{"compound": "YCo2Ge2", "space_group": "I4/mmm", "system": "-3% isotropic strain within the (001) plane", "method": "DFT-PBEsol", "N(E) within ~0.2 eV of EF [states/eV per atom]": 0.466, "strain energy per atom [meV per atom]": 20.74, "⟨σ∥⟩ (tension positive) [GPa]": -7.825}
{"compound": "CaRuNiSi2", "space_group": "I-4m2", "method": "DFT-HSE06", "N(E) within ~0.2 eV of EF [states/eV per atom]": 0.245}